A neutral phosphorus vacancy defect (site 3 of 4) in Ga5NP4 [R3m, no. 160] (30-atom cell) was studied in DFT (LDA) (remark: doubtful), where its net spin magnetic moment per cell equals 0.000 μ_B and its highest spin magnetic moment among all atomic sites equals 0.000 μ_B.
A neutral hafnium vacancy defect (site 1 of 2) in AlHf2VO8 [I-4, no. 82] (24-atom cell) was studied in vdW-DF-cx, where its net spin magnetic moment per cell equals 4 μ_B and its highest spin magnetic moment among all atomic sites equals 0.668 μ_B.
A neutral fluorine vacancy defect in calcium difluoride (CaF2) [Fm-3m, no. 225] (24-atom cell) was studied in DFT-r2SCAN, where its net spin magnetic moment per cell equals 1 μ_B and its highest spin magnetic moment among all atomic sites equals 0.030 μ_B.
A neutral zirconium vacancy defect in ordered Zr0.5Ti0.5S2 [P-3m1, no. 164] (under +1% of biaxial strain in the (0001) plane, 24-atom cell) was studied in rev-vdW-DF2 (remark: doubtful), where its net spin magnetic moment per cell equals 1.908 μ_B and its highest spin magnetic moment among all atomic sites equals 0.190 μ_B.
Within DFT (LDA), a neutral P vacancy (next to 3 Al and 1 Ga) in Ga2AlP3 [P3m1] (24-atom cell) (remark: doubtful: the moment doesn't fit the electron count, so bands are partly filled on this k-mesh) is found to have a net spin magnetic moment per cell of 0.686 μ_B and a highest spin magnetic moment among all atomic sites of 0.128 μ_B.
A titanium-for-bismuth substitution (site 1 of 2) in ordered BiGa0.5Al0.5O3 [R3, no. 146] (1 in 8) was studied in optB88-vdW, where its net spin magnetic moment per cell equals 1 μ_B and its highest spin magnetic moment among all atomic sites equals 0.864 μ_B.
Within DFT (LDA), a neutral indium vacancy defect (site 2 of 4) in In4Ga3As7 [Cm, no. 8] (42-atom cell) (remark: doubtful: the moment doesn't fit the electron count, so bands are partly filled on this k-mesh) is found to have a net spin magnetic moment per cell of 0.620 μ_B and a highest spin magnetic moment among all atomic sites of 0.142 μ_B.
Within DFT-PBEsol, a silicon-for-phosphorus substitution in aluminum monophosphide (AlP) [I-4m2, no. 119] (under -0.8% of biaxial strain in the (001) plane, 1 in 27) (remark: doubtful: the moment doesn't fit the electron count, so bands are partly filled on this k-mesh) is found to have a net spin magnetic moment per cell of 0.500 μ_B and a highest spin magnetic moment among all atomic sites of 0.068 μ_B.
Within mBJ, a neutral nitrogen vacancy defect in disilicon dinitride oxide (Si2N2O) [Cmc21, no. 36] (30-atom cell) is found to have a net spin magnetic moment per cell of 1 μ_B and a highest spin magnetic moment among all atomic sites of 0.208 μ_B.
Within DFT-HSE06, a thallium-for-cadmium substitution in cadmium aluminum oxide (CdAl2O4) [I41/amd, no. 141] (1 in 4) (remark: doubtful) is found to have a net spin magnetic moment per cell of 0.500 μ_B and a highest spin magnetic moment among all atomic sites of 0.159 μ_B.
Within DFT-PBE, a tellurium-for-chlorine substitution (site 2 of 3) in Li6Cl5Br [P2/m, no. 10] (1 in 10) (remark: doubtful: the moment doesn't fit the electron count, so bands are partly filled on this k-mesh) is found to have a net spin magnetic moment per cell of 0.778 μ_B and a highest spin magnetic moment among all atomic sites of 0.606 μ_B.
Within DFT-r2SCAN, a neutral scandium vacancy defect (site 3 of 3) in Sc5InN6 [Cmmm, no. 65] (24-atom cell) (remark: doubtful: the moment doesn't fit the electron count, so bands are partly filled on this k-mesh) is found to have a net spin magnetic moment per cell of 1.725 μ_B and a highest spin magnetic moment among all atomic sites of 0.246 μ_B.
A neutral cesium vacancy defect in Cs2NaBiF6 [P4/mmm, no. 123] (30-atom cell) was studied in DFT-PBEsol (remark: doubtful: the moment doesn't fit the electron count, so bands are partly filled on this k-mesh), where its net spin magnetic moment per cell equals 0.553 μ_B and its highest spin magnetic moment among all atomic sites equals 0.092 μ_B.
Cd substituting for Tl in NaTlO2 [R-3m] (1 in 7) was studied in DFT-PBE, where its net spin magnetic moment per cell equals 1 μ_B and its highest spin magnetic moment among all atomic sites equals 0.137 μ_B.
A neutral In interstitial in ScInNb2O8 [P2] (24-atom cell) was studied in DFT-PBEsol (remark: doubtful), where its net spin magnetic moment per cell equals 1 μ_B and its highest spin magnetic moment among all atomic sites equals 0.308 μ_B.
Within DFT-PBEsol, a neutral V vacancy in CoV2O6 [C2/m] (27-atom cell) is found to have a net spin magnetic moment per cell of 10 μ_B and a highest spin magnetic moment among all atomic sites of 2.418 μ_B.
Within DFT (LDA), a silicon-for-gallium substitution (site 2 of 2) in ε-gallium monoselenide (1 in 16) (remark: doubtful) is found to have a net spin magnetic moment per cell of 0.000 μ_B and a highest spin magnetic moment among all atomic sites of 0.000 μ_B.
Nb substituting for W in MnWO4 [P2/c] (1 in 4) was studied in PBEsol+U, where its net spin magnetic moment per cell equals 19 μ_B and its highest spin magnetic moment among all atomic sites equals 4.459 μ_B.
A cobalt-for-silver substitution (next to 3 F and 2 N) in Ag2Nb2N3F3 [C2, no. 5] (12.5% Co) was studied in r²SCAN+rVV10, where its net spin magnetic moment per cell equals 2 μ_B and its highest spin magnetic moment among all atomic sites equals 1.897 μ_B.
Within r²SCAN+rVV10, a substitutional boron atom (site 1 of 2) in graphite (carbon) [P63/mmc, no. 194] (under +3% of biaxial strain in the (0001) plane, 1 in 48) (remark: doubtful) is found to have a net spin magnetic moment per cell of 0.259 μ_B and a highest spin magnetic moment among all atomic sites of 0.014 μ_B.
Within PBE+D3(BJ), C substituting for N in wurtzite AlN [P63mc] (under -0.5% of biaxial strain in the (0001) plane, 25% C) (remark: doubtful) is found to have a net spin magnetic moment per cell of 0.213 μ_B and a highest spin magnetic moment among all atomic sites of 0.125 μ_B.
A neutral titanium vacancy defect in rhombohedral barium metatitanate (35-atom cell) was studied in DFT-PBE (remark: doubtful), where its net spin magnetic moment per cell equals 4 μ_B.
A neutral zinc vacancy defect (site 2 of 2) in ordered ZnSn0.5Ge0.5N2 [Pc, no. 7] (32-atom cell) was studied in PBEsol+U, where its net spin magnetic moment per cell equals 2 μ_B and its highest spin magnetic moment among all atomic sites equals 0.294 μ_B.
A bromine-for-tellurium substitution (site 2 of 2) in ordered MgS0.75Te0.25 [Pm, no. 6] (1 in 4) was studied in DFT-PBE, where its net spin magnetic moment per cell equals 0.999 μ_B and its highest spin magnetic moment among all atomic sites equals 0.278 μ_B.